formula; symmetry; theory; remark; enthalpy of mixing ΔH_mix from the Fmm2 end members ZrSi3O8 and ZrSn3O8 [meV/atom]
ZrSn2SiO8; Cm, No. 8; SevenNet-l3i5 (machine-learned potential); doubtful: the cell and its end members may not have kept one structure; 5.767